Relaxed structures from a DFT study of the recoil ejection of Cl from the surface of initially bare Cu(100), then modified (added Cl: 7.9 per nm²)

They can include metastable forms, forms that only their symmetry keeps from distorting, and reference structures, such as a clean host or a free molecule. Many lattices were held, and may come from another functional. Learned potentials proposed many of the starting structures, and made any amorphous part.

A slab (8 Cl and 80 Cu atoms), relaxed in r2SCAN with the first 32 atoms held:
88
Lattice="10.07 0 0 0 10.07 0 0 0 22.8" pbc="T T F"
Cu 1.259 1.259 2
Cu 3.776 1.259 2
Cu 6.294 1.259 2
Cu 8.811 1.259 2
Cu 1.259 3.776 2
Cu 3.776 3.776 2
Cu 6.294 3.776 2
Cu 8.811 3.776 2
Cu 1.259 6.294 2
Cu 3.776 6.294 2
Cu 6.294 6.294 2
Cu 8.811 6.294 2
Cu 1.259 8.811 2
Cu 3.776 8.811 2
Cu 6.294 8.811 2
Cu 8.811 8.811 2
Cu 0 0 3.78
Cu 2.518 0 3.78
Cu 5.035 0 3.78
Cu 7.552 0 3.78
Cu 0 2.518 3.78
Cu 2.518 2.518 3.78
Cu 5.035 2.518 3.78
Cu 7.552 2.518 3.78
Cu 0 5.035 3.78
Cu 2.518 5.035 3.78
Cu 5.035 5.035 3.78
Cu 7.552 5.035 3.78
Cu 0 7.552 3.78
Cu 2.518 7.552 3.78
Cu 5.035 7.552 3.78
Cu 7.552 7.552 3.78
Cu 1.259 1.259 5.58
Cu 3.776 1.259 5.58
Cu 6.294 1.259 5.58
Cu 8.811 1.259 5.58
Cu 1.259 3.776 5.58
Cu 3.776 3.776 5.58
Cu 6.294 3.776 5.58
Cu 8.811 3.776 5.58
Cu 1.259 6.294 5.58
Cu 3.776 6.294 5.58
Cu 6.293 6.294 5.58
Cu 8.811 6.294 5.58
Cu 1.259 8.811 5.58
Cu 3.776 8.811 5.58
Cu 6.294 8.811 5.58
Cu 8.811 8.811 5.58
Cu 0 0 7.393
Cu 2.517 0 7.411
Cu 5.035 0 7.393
Cu 7.552 0 7.411
Cu 0 2.517 7.411
Cu 2.518 2.517 7.393
Cu 5.035 2.517 7.411
Cu 7.552 2.517 7.393
Cu 0 5.035 7.393
Cu 2.518 5.035 7.411
Cu 5.035 5.035 7.393
Cu 7.552 5.035 7.411
Cu 0 7.552 7.411
Cu 2.518 7.552 7.394
Cu 5.035 7.552 7.411
Cu 7.552 7.552 7.393
Cu 1.259 1.259 9.205
Cu 3.776 1.259 9.205
Cu 6.293 1.259 9.205
Cu 8.811 1.258 9.205
Cu 1.259 3.776 9.205
Cu 3.776 3.776 9.205
Cu 6.293 3.776 9.205
Cu 8.811 3.776 9.205
Cu 1.259 6.294 9.206
Cu 3.776 6.293 9.205
Cu 6.293 6.293 9.205
Cu 8.811 6.294 9.205
Cu 1.259 8.811 9.205
Cu 3.776 8.811 9.205
Cu 6.293 8.811 9.205
Cu 8.811 8.811 9.206
Cl 2.518 0 10.867
Cl 7.552 0.001 10.867
Cl 0 2.517 10.867
Cl 5.036 2.518 10.867
Cl 2.517 5.034 10.867
Cl 7.554 5.036 10.867
Cl 0 7.554 10.867
Cl 5.036 7.553 10.867
